Computed values

- wurtzite GaN, As atom occupying a N lattice site paired with an As atom occupying a N lattice site, total spin moment of 1 μB in the +1 charge state and 0 μB in the 0 charge state: DD-r2SCAN + one-dimensional multiphonon theory with HSE06 coupling (remark: from an extrapolated curve; such values missed their lab check badly, and real capture can be far faster) direct multiphonon capture cross-section at 300 K (hole capture at charge 0) 3e-18 cm²
- m-HfO$_{2}$, H at an interstitial site paired with a Ca atom occupying a Hf lattice site, net magnetization 1 μB (q = -2), 0 μB (q = -3), metastable geometry for q = -2: HSE06 + one-dimensional multiphonon theory (remark: one charge is never the lowest (negative U); the pair isn't bound at some charges; depends on where the coupling is taken; such values missed their lab check badly, and real capture can be far faster) direct multiphonon capture cross-section at 300 K (electron capture at charge -2) 8.5e-19 cm², direct multiphonon capture cross-section at 150 K (electron capture at charge -2) 4.6e-20 cm², direct multiphonon capture cross-section at 450 K (electron capture at charge -2) 3.2e-18 cm², direct multiphonon capture coefficient at 300 K (electron capture at charge -2) 7.9e-12 cm³/s, activation energy of the capture cross-section near 300 K (electron capture at charge -2) 0.09 eV
- rutile (TiO$_{2}$), Hg atom occupying a Ti lattice site, total spin moment of 1 μB in the +1 charge state and 0 μB in the 0 charge state: r2SCAN + one-dimensional multiphonon theory with HSE06 coupling (remark: one charge is never the lowest (negative U); depends on the cell's size; the host also self-traps holes; other routes probably dominate; such values missed their lab check badly, and real capture can be far faster) direct multiphonon capture cross-section at 300 K (hole capture at charge 0) 3.8e-19 cm²
- β-Si$_{3}$N$_{4}$, H at an interstitial site paired with a C atom occupying a N lattice site, nitrogen site having 3 silicon neighbours, mean distance 1.73 Å, excess of spin-up over spin-down worth 0 μB at charge +2 and 1 μB at charge +1, charge +1 relaxed to a metastable form: r2SCAN + one-dimensional multiphonon theory with HSE06 coupling (remark: one charge is never the lowest (negative U); the pair isn't bound at some charges; one charge would lose its carrier to a band; other routes probably dominate; such values missed their lab check badly, and real capture can be far faster) direct multiphonon capture cross-section at 300 K (electron capture at charge +2) 1.6e-21 cm²
- monoclinic InGaZnO$_{4}$ (space group P2/m), Zn on the Ga site paired with a Sn atom occupying an In lattice site, ordered cation arrangement, at the In site with 6 O nearest neighbours, mean distance 2.19 Å, net magnetization 1 μB in charge state +1 and 0 μB in charge state 0: r2SCAN + one-dimensional multiphonon theory with HSE06 coupling (remark: one charge would lose its carrier to a band; from an extrapolated curve; such values missed their lab check badly, and real capture can be far faster) direct multiphonon capture cross-section at 300 K (hole capture at charge 0) 7.3e-19 cm²
- C (space group Fd-3m), O on C's site, net spin 1 μB at charge -1 and 0 μB at charge -2: HSE06 + one-dimensional multiphonon theory (remark: such values missed their lab check badly, and real capture can be far faster) direct multiphonon capture cross-section at 300 K (electron capture at charge -1) 3.1e-19 cm², direct multiphonon capture cross-section at 150 K (electron capture at charge -1) 3.5e-20 cm², direct multiphonon capture cross-section at 450 K (electron capture at charge -1) 7.6e-19 cm², direct multiphonon capture coefficient at 300 K (electron capture at charge -1) 5.1e-12 cm³/s, activation energy of the capture cross-section near 300 K (electron capture at charge -1) 0.07 eV
- monoclinic Ga$_{2}$O$_{3}$, missing Ga atom paired with a S atom occupying an O lattice site, mean bond lengths 1.84 Å to the 4 O neighbours of the Ga site and 1.87 Å to the 3 Ga neighbours of the O site, net magnetization 1 μB at charge +2 and 0 μB at charge +1, metastable configuration of charge +1: HSE06 + one-dimensional multiphonon theory (remark: it has rearranged away from the named sites; one charge is never the lowest (negative U); the same atoms are lower as another defect; near or past the s-wave limit, so it only shows fast capture; such values missed their lab check badly, and real capture can be far faster) direct multiphonon capture cross-section at 300 K (electron capture at charge +2) 2.3e-12 cm², direct multiphonon capture cross-section at 150 K (electron capture at charge +2) 5.3e-12 cm², direct multiphonon capture cross-section at 450 K (electron capture at charge +2) 1.4e-12 cm², direct multiphonon capture coefficient at 300 K (electron capture at charge +2) 5.2e-05 cm³/s, activation energy of the capture cross-section near 300 K (electron capture at charge +2) -0.03 eV
- alpha-Al$_{2}$O$_{3}$, Pt at an interstitial site, net magnetization 0 μB (q = 0), 1 μB (q = -1), metastable geometry for q = 0: r2SCAN + one-dimensional multiphonon theory with HSE06 coupling (remark: one charge is never the lowest (negative U); one vibration describes it poorly; from an extrapolated curve; near or past the s-wave limit, so it only shows fast capture; such values missed their lab check badly, and real capture can be far faster) direct multiphonon capture cross-section at 300 K (electron capture at charge 0) 5.1e-14 cm²